r²SCAN gives the Al-for-Si substitution at an undercoordinated Si site (three Si–N back bonds, one dangling bond) near the interface in SiO2-capped Si3N4 (2.0 Å into the amorphous Si3N4 from interface 1) (remark: one site in one model; a metastable level in HSE06; the glass itself may hold the carrier; a nearby site is lower; a lower state of another sort isn't counted; the same calculation in HSE06 missed its lab check) a (-2/-3) charge transition level above the a-Si3N4 VBM of 3.41 eV.